Computed values

* tetragonal Al2Cu in I4/mcm, #140, unsupported 0.99-nm-thick nanosheet with (110) faces, made, ordered oxygen adsorption at 4.9 atoms/nm² on the upper face of a slab of 9 atomic planes, each side ending in Al initially 1.35 Å from the Al plane beneath: r²SCAN height of O above the film's highest atom 1.03 Å, shortest distance from adsorbed O to Al 1.72 Å